DFT results

Within PET-OMat-S (machine-learned potential), Rb2SeBr6 (Fm-3m) is found to have a cell volume per atom of 35.9 Å^3/atom.
Within GGA-PBE, AuPd3Sn4 (C2/m) is found to have a density of 9.636 g/cc, a nearest-neighbor distance averaged over all atoms of 2.762 Å, an a-axis lattice constant of 13.49 Å, a unit-cell edge length b of 4.153 Å, a unit-cell edge length c of 7.183 Å and a β (conventional cell) of 121.9 degrees.
Within GGA-PBE, a two-dimensional (2D) nanosheet of hafnium diselenide (uniaxially strained in-plane by +1.6%, normal to a shortest lattice vector) is found to have an electron affinity (EA) of 5.06 eV.
Ba4HfO6 (R-3c) ((0001) biaxial strain, ε = +0.5%) was studied in PET-OMat-S+D3(BJ) (machine-learned potential), where its cell volume per atom equals 18.6 Å^3/atom.
SiSn (Imm2) was studied in optB88-vdW, where its cell volume per atom equals 28.1 Å^3/atom.
RhNi2Cu2 (I4/mmm) (in the CoNi2Cu2 lattice) was studied in GGA-PBE, where its computed band gap equals 0.00 eV.
Within GGA-PBEsol, antiperovskite La3InN ((001) biaxial strain, ε = -3%) is found to have an average DOS within approximately ±0.2 eV of the Fermi level of 0.509 states/eV per atom, a strain energy of 25.88 meV/atom and an avg. in-plane stress (+ = tension) of -5.569 GPa.
Within r²SCAN, GaAl2As2Sb (P3m1) is found to have a cell volume per atom of 25.0 Å^3/atom.
Within vdW-DF-C09, Fe4Mn (I4/mmm) is found to have an average DOS within approximately ±0.2 eV of the Fermi level of 1.020 states/eV per atom, a spin polarization around the Fermi energy of 43.84 % and a maximum local spin moment of 2.225 μ_B.
PZT 50/50 (Pmm2) (-2.25% equibiaxial strain in (001), other strain components zero) was studied in GGA-PBEsol (remark: doubtful), where its direction-averaged hole mass m_h (harmonic mean) equals 0.463 m0.
Within HSE06, scandium nitride (P63mc) (in the InN lattice) is found to have a computed E_g^dir of 4.163 eV. Experimentally, unstrained ScN (rock-salt, Fm-3m) has a smallest direct gap of 2.1 eV.
iron selenide (P4/nmm) (under uniaxial strain of +3% in the [110] direction) was studied in rev-vdW-DF2 (remark: doubtful), where its a-axis lattice constant equals 3.699 Å, its unit-cell edge length c equals 5.380 Å, its density equals 6.087 g/cc, its nearest-neighbor distance averaged over all atoms equals 2.303 Å, its d_min(Se–first shell) equals 2.303 Å and its distance from selenium to the furthest atom in its first coordination sphere equals 2.303 Å. Measurements on unstrained FeSe (P4/nmm) find a = 3.76 Å (bulk in-plane lattice constant) and a density of 6.7 g/cm³ (300 K).
InB5N6 (Amm2) was studied in r²SCAN+rVV10, where its computed E_g^dir equals 1.133 eV.
InAlP2 (P-4m2) (-0.8% biaxial strain in the (001) plane) was studied in r²SCAN, where its strain energy equals 1.068 meV/atom and its avg. in-plane stress (+ = tension) equals -0.939 GPa.
Rh2Au2CSe (P4mm) was studied in rev-vdW-DF2 (remark: doubtful), where its average DOS within approximately ±0.2 eV of the Fermi level equals 0.383 states/eV per atom.
Within rev-vdW-DF2, WAsI (Pm) (-4.5% biaxial strain in the (001) plane) is found to have an average DOS within approximately ±0.4 eV of the Fermi level of 0.511 states/eV per atom, a strain energy of 50.99 meV/atom and an avg. in-plane stress (+ = tension) of -8.509 GPa.
W3Mo2N5 (Amm2) ((100) biaxial strain, ε = +0.8%) was studied in GGA-PBEsol (remark: doubtful), where its strain energy equals 2.452 meV/atom.
BaZnBiF (P4/nmm) was studied in GGA-PBE, where its density equals 6.936 g/cc, its nearest-neighbor distance averaged over all atoms equals 2.777 Å, its a-axis lattice constant equals 4.568 Å, its unit-cell edge length c equals 9.882 Å and its average of the 4 shortest interatomic distances from the Bi site equals 2.857 Å.
Pb2AsTaO6 (Amm2) (under uniaxial strain of -2% in the [001] direction) was studied in GGA-PBEsol, where its strain energy equals 1.541 meV/atom and its applied uniaxial stress (σ > 0 for tension) equals -1.418 GPa.
SnSiGe2 (P3m1) (under uniaxial strain of +3% in the [11-20] direction) was studied in GFN1-xTB (tight binding), where its strain energy equals 3.965 meV/atom and its applied uniaxial stress (σ > 0 for tension) equals 1.621 GPa.
CuZnS2 (P3m1) ((0001) biaxial strain, ε = +2%) was studied in GGA-PBEsol, where its a-axis lattice constant equals 3.741 Å, its unit-cell edge length c equals 6.087 Å, its density equals 4.345 g/cc, its nearest-neighbor distance averaged over all atoms equals 2.278 Å, its d_min(Zn–first shell) equals 2.309 Å and its distance from zinc to the furthest atom in its first coordination sphere equals 2.319 Å.
Within r²SCAN, KVOSe (Pmm2) is found to have an average DOS within approximately ±0.2 eV of the Fermi level of 0.257 states/eV per atom, an average v_F of 3.128 10⁵ m/s, a spin polarization around the Fermi energy of 99.85 % and a maximum local spin moment of 1.945 μ_B.
Sr2ZnWO6 (Fm-3m) was studied in GGA-PBE, where its min. optical phonon freq. at Γ (imag. as negative) equals -139.3 cm^-1.
In2Ga2Sb3P (R3m) (+2% equibiaxial strain in (0001), other strain components zero) was studied in PBEsol+D3(BJ) (remark: doubtful: it includes the strain energy of another functional's geometry), where its strain energy equals 35.88 meV/atom.
In7AlN7As (Pm) was studied in PET-OMat-S (machine-learned potential), where its min. optical phonon freq. at Γ (imag. as negative) equals 41.62 cm^-1.
Within PW91, AgLi2F3 (Immm) (at a pressure of 4.5 GPa) is found to have a cell volume per atom of 10.7 Å^3/atom.
Sr2TiTaO6 (P4/mmm) (+1.5% [110]/[001] shear strain) was studied in GGA-PBEsol, where its nearest-neighbor distance averaged over all atoms equals 2.124 Å, its d_min(Ta–first shell) equals 1.984 Å and its distance from tantalum to the furthest atom in its first coordination sphere equals 1.986 Å.
NbTaCo6 (P4/mmm) was studied in GGA-PBE, where its formation energy per atom equals -0.18 eV atom⁻¹.
Within GGA-PBE, a two-dimensional (2D) nanosheet of Cu2SbPSe6 (remark: doubtful) is found to have an electron work function of 4.73 eV.
InNiHfF7 (Cmcm) was studied in r²SCAN, where its maximum local spin moment equals 1.790 μ_B.
NbV2In (Ama2) ((001) biaxial strain, ε = +1.5%) was studied in GGA-PBE, where its average DOS within approximately ±0.2 eV of the Fermi level equals 1.442 states/eV per atom, its strain energy equals 4.822 meV/atom and its avg. in-plane stress (+ = tension) equals 2.725 GPa.
Within LDA, Ge2SiC (P-6m2) (at 1.5 GPa) is found to have a cell volume per atom of 18.8 Å^3/atom.